DFT results

Within r²SCAN+rVV10, CaPtGa3 in I4mm, tetragonal is found to have a bulk modulus of 86 GPa. Within DFT-r2SCAN, Ba3MoN4 in Pbca, orthorhombic is found to have a bulk modulus of 50 GPa. MgIrGa in Pnma was studied in DFT-r2SCAN, where its bulk modulus equals 119 GPa. Within DFT-r2SCAN, Sc3CO2 in Immm, orthorhombic is found to have a bulk modulus of 182 GPa. Within DFT-r2SCAN, YZr2Pd9 in P4/mmm, tetragonal is found to have a bulk modulus of 168 GPa. Co2NbSi in Fm-3m, cubic was studied in DFT-r2SCAN, where its bulk modulus equals 225 GPa. Hf2Pd2In in P4/mbm, tetragonal was studied in DFT-r2SCAN, where its bulk modulus equals 147 GPa. Within r²SCAN+rVV10, As2Te2S in C2/m, monoclinic is found to have a bulk modulus of 25 GPa. Within DFT-r2SCAN, LuRuB2 in Pnma is found to have a bulk modulus of 206 GPa. Y2FeSbO7 in Imma, orthorhombic was studied in DFT-r2SCAN, where its bulk modulus equals 187 GPa. Within DFT-r2SCAN, Al5As3Se3 in Pmm2, orthorhombic is found to have a bulk modulus of 53 GPa. Within r²SCAN+rVV10, ordered MgTe0.5Se0.5 in I-42d, tetragonal is found to have a bulk modulus of 44 GPa.